DFT results

Compound & Symmetry & Case & Method & Remark & Result \\
\hline
MgMo$_3$O$_8$Sr & P6$_3$mc, no. 186 & temperature: 300 & r²SCAN+U & - & largest principal value of the r2SCAN+U BTE lattice thermal conductivity tensor at 300 K 11.36 W m-1 K-1; average lattice thermal conductivity of the isotopically pure crystal at 300 K (BTE, r2SCAN+U) 8.95 W m-1 K-1; relative weight of four-phonon processes in the scattering of heat-conducting phonons at 300 K (r2SCAN+U Boltzmann transport) 5.0 %; r2SCAN+U BTE phonon MFP at 50% thermal conductivity accumulation at 300 K 49.5 nm; κ$_L$ along a at 300 K (BTE, r2SCAN+U) 11.36 W m-1 K-1; lattice thermal conductivity along the b axis at 300 K (BTE, r2SCAN+U) 11.36 W m-1 K-1 \\
B$_2$NiO$_6$Pd & R-3, no. 148 & temperature: 300 & r²SCAN+U & without scattering by spins & largest principal value of the r2SCAN+U BTE lattice thermal conductivity tensor at 300 K 33.64 W m-1 K-1; average lattice thermal conductivity of the isotopically pure crystal at 300 K (BTE, r2SCAN+U) 30.63 W m-1 K-1; κ$_L$ along a at 300 K (BTE, r2SCAN+U) 33.64 W m-1 K-1; lattice thermal conductivity along the b axis at 300 K (BTE, r2SCAN+U) 33.64 W m-1 K-1; phonon thermal conductivity in the c direction at 300 K from the BTE with r2SCAN+U force constants 21.69 W m-1 K-1 \\
F$_6$Fe$_2$Li & P4$_2$nm, no. 102 & temperature: 300, grain: 50 & r²SCAN+U & without scattering by spins & largest principal value of the r2SCAN+U BTE lattice thermal conductivity tensor at 300 K 3.51 W m-1 K-1; average lattice thermal conductivity of the isotopically pure crystal at 300 K (BTE, r2SCAN+U) 3.27 W m-1 K-1; κ$_L$ along a at 300 K (BTE, r2SCAN+U) 3.51 W m-1 K-1; lattice thermal conductivity along the b axis at 300 K (BTE, r2SCAN+U) 3.51 W m-1 K-1; phonon thermal conductivity in the c direction at 300 K from the BTE with r2SCAN+U force constants 2.75 W m-1 K-1 \\
In$_2$Ni$_2$O$_7$ & Fd-3m, no. 227 & temperature: 300, grain: 50 & r²SCAN+U & - & largest principal value of the r2SCAN+U BTE lattice thermal conductivity tensor at 300 K 7.41 W m-1 K-1; average lattice thermal conductivity of the isotopically pure crystal at 300 K (BTE, r2SCAN+U) 7.44 W m-1 K-1; relative weight of four-phonon processes in the scattering of heat-conducting phonons at 300 K (r2SCAN+U Boltzmann transport) 12.7 %; r2SCAN+U BTE phonon MFP at 50% thermal conductivity accumulation at 300 K 55.5 nm; κ$_L$ along a at 300 K (BTE, r2SCAN+U) 7.41 W m-1 K-1; lattice thermal conductivity along the b axis at 300 K (BTE, r2SCAN+U) 7.41 W m-1 K-1 \\
Ba$_4$Mn$_3$O$_{10}$ & Cmce, no. 64 & temperature: 300 & r²SCAN+U & without scattering by spins & largest principal value of the r2SCAN+U BTE lattice thermal conductivity tensor at 300 K 4.13 W m-1 K-1; average lattice thermal conductivity of the isotopically pure crystal at 300 K (BTE, r2SCAN+U) 3.16 W m-1 K-1; κ$_L$ along a at 300 K (BTE, r2SCAN+U) 4.13 W m-1 K-1; lattice thermal conductivity along the b axis at 300 K (BTE, r2SCAN+U) 2.36 W m-1 K-1; phonon thermal conductivity in the c direction at 300 K from the BTE with r2SCAN+U force constants 2.96 W m-1 K-1 \\
Cu$_4$MgO$_{12}$Ta$_3$ & R3, no. 146 & temperature: 300 & r²SCAN+U & without scattering by spins & largest principal value of the r2SCAN+U BTE lattice thermal conductivity tensor at 300 K 4.95 W m-1 K-1; average lattice thermal conductivity of the isotopically pure crystal at 300 K (BTE, r2SCAN+U) 4.58 W m-1 K-1; κ$_L$ along a at 300 K (BTE, r2SCAN+U) 4.36 W m-1 K-1; lattice thermal conductivity along the b axis at 300 K (BTE, r2SCAN+U) 4.36 W m-1 K-1; phonon thermal conductivity in the c direction at 300 K from the BTE with r2SCAN+U force constants 4.95 W m-1 K-1 \\
CuBe2O2F & R-3m & temperature: 300, grain: 20 & r²SCAN+U & - & largest principal value of the r2SCAN+U BTE lattice thermal conductivity tensor at 300 K 88.04 W m-1 K-1; average lattice thermal conductivity of the isotopically pure crystal at 300 K (BTE, r2SCAN+U) 80.61 W m-1 K-1; relative weight of four-phonon processes in the scattering of heat-conducting phonons at 300 K (r2SCAN+U Boltzmann transport) 12.4 %; r2SCAN+U BTE phonon MFP at 50% thermal conductivity accumulation at 300 K 43.4 nm; κ$_L$ along a at 300 K (BTE, r2SCAN+U) 88.04 W m-1 K-1; lattice thermal conductivity along the b axis at 300 K (BTE, r2SCAN+U) 88.04 W m-1 K-1 \\
Cd2NiO4 & P4122 & temperature: 300 & r²SCAN+U & - & largest principal value of the r2SCAN+U BTE lattice thermal conductivity tensor at 300 K 4.46 W m-1 K-1; average lattice thermal conductivity of the isotopically pure crystal at 300 K (BTE, r2SCAN+U) 4.20 W m-1 K-1; relative weight of four-phonon processes in the scattering of heat-conducting phonons at 300 K (r2SCAN+U Boltzmann transport) 8.3 %; r2SCAN+U BTE phonon MFP at 50% thermal conductivity accumulation at 300 K 71.3 nm; κ$_L$ along a at 300 K (BTE, r2SCAN+U) 4.01 W m-1 K-1; lattice thermal conductivity along the b axis at 300 K (BTE, r2SCAN+U) 4.01 W m-1 K-1 \\
TaVO4 & I41md & temperature: 300 & r²SCAN+U & without scattering by spins & largest principal value of the r2SCAN+U BTE lattice thermal conductivity tensor at 300 K 11.52 W m-1 K-1; average lattice thermal conductivity of the isotopically pure crystal at 300 K (BTE, r2SCAN+U) 11.24 W m-1 K-1; κ$_L$ along a at 300 K (BTE, r2SCAN+U) 11.52 W m-1 K-1; lattice thermal conductivity along the b axis at 300 K (BTE, r2SCAN+U) 11.52 W m-1 K-1; phonon thermal conductivity in the c direction at 300 K from the BTE with r2SCAN+U force constants 10.66 W m-1 K-1 \\
O$_8$V$_3$Zr & Pc, no. 7 & temperature: 300 & r²SCAN+U & without scattering by spins & largest principal value of the r2SCAN+U BTE lattice thermal conductivity tensor at 300 K 6.05 W m-1 K-1; average lattice thermal conductivity of the isotopically pure crystal at 300 K (BTE, r2SCAN+U) 5.41 W m-1 K-1; κ$_L$ along a at 300 K (BTE, r2SCAN+U) 6.04 W m-1 K-1; lattice thermal conductivity along the b axis at 300 K (BTE, r2SCAN+U) 4.13 W m-1 K-1; phonon thermal conductivity in the c direction at 300 K from the BTE with r2SCAN+U force constants 5.99 W m-1 K-1 \\
AuCs$_2$CuO$_2$ & P4$_2$/mnm, no. 136 & temperature: 300 & r²SCAN+U & - & largest principal value of the r2SCAN+U BTE lattice thermal conductivity tensor at 300 K 1.19 W m-1 K-1; average lattice thermal conductivity of the isotopically pure crystal at 300 K (BTE, r2SCAN+U) 1.09 W m-1 K-1; relative weight of four-phonon processes in the scattering of heat-conducting phonons at 300 K (r2SCAN+U Boltzmann transport) 10.0 %; r2SCAN+U BTE phonon MFP at 50% thermal conductivity accumulation at 300 K 15.7 nm; κ$_L$ along a at 300 K (BTE, r2SCAN+U) 1.03 W m-1 K-1; lattice thermal conductivity along the b axis at 300 K (BTE, r2SCAN+U) 1.03 W m-1 K-1 \\
MgMnF4 & Cmmm & temperature: 300 & r²SCAN+U & without scattering by spins & largest principal value of the r2SCAN+U BTE lattice thermal conductivity tensor at 300 K 13.25 W m-1 K-1; average lattice thermal conductivity of the isotopically pure crystal at 300 K (BTE, r2SCAN+U) 10.14 W m-1 K-1; κ$_L$ along a at 300 K (BTE, r2SCAN+U) 7.62 W m-1 K-1; lattice thermal conductivity along the b axis at 300 K (BTE, r2SCAN+U) 9.47 W m-1 K-1; phonon thermal conductivity in the c direction at 300 K from the BTE with r2SCAN+U force constants 13.25 W m-1 K-1 \\